Computed values

At the DFT-LDA level, the tetragonal Ti2Rh3 (001) surface in I4/mmm (14.9 Å thick film) (remark: doubtful: it includes the strain energy of another functional's geometry) shows a surface energy per unit area of 1.99 J m-2. At the PET-OMat-S (machine-learned potential) level, the (010) surface of ZrNiGe in Pnma (7.7 Å film) shows a surface energy per unit area of 1.91 J m-2. At the SevenNet-0 (machine-learned potential) level, the (100) surface of Rb2CrCl4 in I4/mmm (12.4 Å film) shows a surface energy per unit area of 0.19 J m-2. According to r2SCAN+rVV10, the monoclinic Ta5Ru (110) surface in C2/m (9.2 Å thick film) (remark: doubtful: it includes the strain energy of another functional's geometry) has a surface energy per unit area of 3.32 J m-2. According to vdW-DF3-opt1, the (11-20) surface of Al2AsSb in P3m1 (6.3 Å film) (remark: doubtful: it includes the strain energy of another functional's geometry) has a surface energy per unit area of 0.70 J m-2. At the r²SCAN level, the rhombohedral V3C2 (0001) surface in R-3c (9.1 Å thick film) shows a surface energy per unit area of 3.52 J m-2. According to HSE, the tetragonal ZrPd2Al5 (100) surface in I4/mmm (6.1 Å thick film) (remark: doubtful: it includes the strain energy of another functional's geometry) has a surface energy per unit area of 1.73 J m-2. At the r²SCAN level, the (11-20) surface of Zr4C3P in R-3m (6.7 Å film) shows a surface energy per unit area of 2.68 J m-2. At the GGA-PBEsol level, the (10-10) surface of TiTa2Mo6 in P-31m (13.3 Å film) shows a surface energy per unit area of 2.97 J m-2. According to r²SCAN, the (100) surface of MgZnO2 in Pmma (10.6 Å film) has a surface energy per unit area of 0.96 J m-2. At the PBEsol+D3(BJ) level, the monoclinic LaSbP2 (010) surface in Cm (7.9 Å thick film) (remark: doubtful: it includes the strain energy of another functional's geometry) shows a surface energy per unit area of 1.25 J m-2. At the MACE-MPA-0 (machine-learned potential) level, the tetragonal Pt2CuAl (100) surface in I4/mmm (8.0 Å thick film) shows a surface energy per unit area of 1.65 J m-2. At the r²SCAN level, the (110) surface of YNiF5 in C2/c (10.1 Å film) (remark: not the ground state) shows a surface energy per unit area of 0.86 J m-2. According to r²SCAN, the tetragonal MgAg2Cu (100) surface in I4/mmm (10.0 Å thick film) has a surface energy per unit area of 1.10 J m-2. At the MEAM (force field) level, the (101) surface of MnCo5 in P4/mmm (7.1 Å film) shows a surface energy per unit area of 1.95 J m-2. According to HSE, the trigonal Pd2Cu7 (10-10) surface in P-31m (7.8 Å thick film) (remark: doubtful: it includes the strain energy of another functional's geometry) has a surface energy per unit area of 1.47 J m-2. According to HISS+SOC, the (110) surface of Cs2KRhCl6 in Fm-3m (14.9 Å film) (remark: doubtful: it includes the strain energy of another functional's geometry) has a surface energy per unit area of 0.20 J m-2. According to DFT-LDA, the (110) surface of AgAl in P4/mmm (10.1 Å film) (remark: doubtful: it includes the strain energy of another functional's geometry) has a surface energy per unit area of 1.24 J m-2. At the SevenNet-0 (machine-learned potential) level, the rhombohedral Ti3CoS6 (11-20) surface in R-3 (5.7 Å thick film) shows a surface energy per unit area of 0.50 J m-2. At the GGA-PBEsol level, the trigonal MgCd2HgTe4 (11-20) surface in P3m1 (4.6 Å thick film) shows a surface energy per unit area of 0.22 J m-2. At the HSE level, the hexagonal Sc3IrRh2Sn3 (10-10) surface in P-62m (6.4 Å thick film) (remark: doubtful: it includes the strain energy of another functional's geometry) shows a surface energy per unit area of 1.53 J m-2. At the GGA-PBEsol level, the orthorhombic Cu3BiS4 (010) surface in Pmn2_1 (13.0 Å thick film) shows a surface energy per unit area of 0.34 J m-2. At the PET-OMat-S (machine-learned potential) level, the (10-10) surface of AuIn in P63/mmc (3.7 Å film) shows a surface energy per unit area of 0.46 J m-2. At the HSE level, the (100) surface of Ba2ThS6 in P42/nmc (5.5 Å film) shows a surface energy per unit area of 0.41 J m-2.